Computed values

Cu_4 cluster on α-cristobalite SiO2(101) functionalized with F at 4.9 per nm², unreacted with the surface; PBEsol (remark: the same calculation in r2SCAN+rVV10 missed its lab check); energy of the heaped or upright form less the flat-lying form: -0.15 eV
a 3-atom In cluster on monolayer MoS2, unreacted with the surface; PBEsol (remark: the same calculation in r2SCAN+rVV10 missed its lab check; the heaped form may be barely stable, or a saddle); energy of the heaped or upright form less the flat-lying form: 0.46 eV
4-atom tin cluster supported on hydroxylated α-Al2O3(0001) bearing 15.3 bridging OH per square nanometre, unreacted with the surface; rev-vdW-DF2 (remark: the same calculation in r2SCAN+rVV10 missed its lab check; may include a change of the surface itself; the flat form isn't level); energy of the heaped or upright form less the flat-lying form: -0.08 eV
3-atom bismuth cluster on the (111) surface of silicon, each top Si atom capped by one H, unreacted with the surface; PBEsol (remark: the same calculation in r2SCAN+rVV10 missed its lab check); energy of the heaped or upright form less the flat-lying form: 0.04 eV
a 3-atom Ir cluster on TiN(111), with a full layer of O in the places of the next N, and H on one O in three, unreacted with the surface; PBEsol (remark: the same calculation in r2SCAN+rVV10 missed its lab check; rests on an intact structure that is metastable against reacting with the surface; an idealized termination); energy of the heaped or upright form less the flat-lying form: -0.31 eV
supported Sn_4 cluster on bare GaN(10-10), unreacted with the surface; rev-vdW-DF2 (remark: the same calculation in r2SCAN+rVV10 missed its lab check); energy of the heaped or upright form less the flat-lying form: 1.46 eV
a 6-atom Cu cluster on bare AlN(10-10), unreacted with the surface; HSE06+D3(BJ)//r2SCAN+rVV10 (remark: the same calculation in r2SCAN+rVV10 missed its lab check; the flat form isn't level); energy of the heaped or upright form less the flat-lying form: 0.07 eV
gold cluster (n = 5) on a bare theta-phase TaN(0001) substrate with an tantalum-terminated surface, unreacted with the surface; PBEsol (remark: the same calculation in r2SCAN+rVV10 missed its lab check); energy of the heaped or upright form less the flat-lying form: 1.23 eV
cluster of 5 Au atoms on Cu(100), unreacted with the surface; PBEsol (remark: the same calculation in r2SCAN+rVV10 missed its lab check; a larger cell may hold a lower, longer shape); energy of the heaped or upright form less the flat-lying form: 0.99 eV
cluster of 5 Re atoms on W(110), unreacted with the surface; r2SCAN+rVV10 (remark: this method missed its lab check; the program warned about an electronic state); energy of the heaped or upright form less the flat-lying form: 1.36 eV
Mo_n (n = 5) on O-precovered Ru(0001) (¼ ML O in hcp hollows, 2×2 periodicity), unreacted with the surface; r2SCAN+rVV10 (remark: this method missed its lab check; a larger cell may hold a lower, longer shape; rests on an intact structure that is metastable against reacting with the surface; the slab's magnetism may be an artefact; the flat form may be barely stable, or a saddle); energy of the heaped or upright form less the flat-lying form: -1.13 eV
5-atom aluminum nucleus on the clean monoclinic HfO2(-111) surface, unreacted with the surface; r2SCAN+rVV10 (remark: this method missed its lab check; the flat form isn't level); energy of the heaped or upright form less the flat-lying form: -0.34 eV